With HSEsol, we obtain for a vacancy of Be in wurtzite BeO (P63mc) (in its lowest form at each charge) (remark: not checked against measurements) a ΔV_rel (q = -2, EF = EV) of 5.1 Å3, a V_rel (q = -2, EF = CBM) of -10.8 Å3, a dE_f/dε_∥ ((001) biaxial strain, tension positive, charge state -2, EF = E_VBM) of -253 meV/% and a slope of defect formation energy vs. tensile strain, uniaxial stress along [100], charge -2, Fermi level at the valence band edge of -94 meV/%.
Calculations on C on O's site next to interstitial H in HfZrO4 (Pc) (an ordered alloy, in its lowest form at each charge) with r²SCAN (remark: not checked against measurements) yield a ΔV_rel (q = -1, EF = EV) of 7.4 Å3, a V_rel (q = -1, EF = CBM) of 5.3 Å3, a dE_f/dε_∥ ((001) biaxial strain, tension positive, charge state -1, EF = E_VBM) of -99 meV/% and a slope of defect formation energy vs. tensile strain, uniaxial stress along [100], charge -1, Fermi level at the valence band edge of -17 meV/%.
With r²SCAN, we obtain for Zr_Ta in rock salt tantalum monocarbide (#225) (remark: not checked against measurements) a trace of the relaxation volume tensor of 3.2 Å3, a strain derivative of the formation energy under tensile biaxial strain in the (001) plane of -111 meV/% and a slope of defect formation energy vs. axial tensile strain, uniaxial stress in the [100] direction of -47 meV/%.
Calculations on Mn on Au's site next to a vacancy of Au in Au (Fm-3m) (in the lowest form on its migration path) with RPBE (remark: a rival form or path lies close; the same calculation in PBEsol missed its lab check) yield a trace of the relaxation volume tensor of -9.9 Å3.
With r2SCAN (VASP), we obtain for Pt on Al's site at the intrinsic stacking fault on (111) in aluminum (#225) a relaxation volume Ω_rel in the bulk-like region distant from the fault of -4.5 Å3.
Calculations on Cᵢ in tantalum mononitride (#187) (another low site, C takes a site of N and pushes that atom out, C next to 1 N, host N displaced off the lattice sites, 0.61 Å from the nearest ideal N site) with r²SCAN (remark: rough, from a coarse k-mesh) yield a trace of the relaxation volume tensor of 9.5 Å3.
Calculations on Fe_Ni in B2 nickel monoaluminide with PBEsol (remark: not checked against measurements) yield a trace of the relaxation volume tensor of -0.6 Å3, a local moment of the impurity atom of 0.0 Bohr magnetons, a defect-induced change in total magnetic moment of 0.0 Bohr magnetons, a strain derivative of the formation energy under tensile biaxial strain in the (001) plane of 5 meV/% and a slope of defect formation energy vs. axial tensile strain, uniaxial stress in the [100] direction of 1 meV/%.
Calculations on P on As's site at the coherent twin boundary on (111) in boron arsenide (#216) (rotational twin, defect charge q = 0) with r2SCAN (VASP) yield a relaxation volume Ω_rel in the bulk-like region distant from the fault of -4.5 Å3.
Calculations on Hfᵢ in Al₃Hf (#139) (D0_22 structure, lowest-energy non-dumbbell interstitial found, in an open site) with r²SCAN yield a point-defect relaxation volume from a 108-site supercell calculation of 29.5 Å3.
Calculations on Pt_Co in hcp cobalt (#194) with RPBE (remark: this method missed its lab check) yield a trace of the relaxation volume tensor of 6.1 Å3, a strain derivative of the formation energy under tensile biaxial strain in the (001) plane of -118 meV/% and a slope of defect formation energy vs. axial tensile strain, uniaxial stress in the [100] direction of -33 meV/%.
Calculations on Heᵢ in face-centered cubic iridium (in the lowest-energy configuration along its migration path) with r²SCAN (remark: the same calculation in PBEsol missed its lab check) yield a trace of the relaxation volume tensor of 7.5 Å3.
With r²SCAN, we obtain for a nearest-neighbor B_Al–Si_Al pair in wurtzite aluminum nitride (most stable geometry for each charge state) (remark: not checked against measurements) a ΔV_rel (q = -1, EF = EV) of -4.7 Å3, a V_rel (q = -1, EF = CBM) of -11.4 Å3, a dE_f/dε_∥ ((001) biaxial strain, tension positive, charge state -1, EF = E_VBM) of -2 meV/%, a rate of change of the formation energy with uniaxial-stress tensile strain along [100], q = -1, Fermi energy at the valence band edge, lowest value over orientations of -60 meV/% and a formation energy change per unit tensile strain under [100] uniaxial stress, highest value over orientations, q = -1, EF at the valence band maximum of 89 meV/%.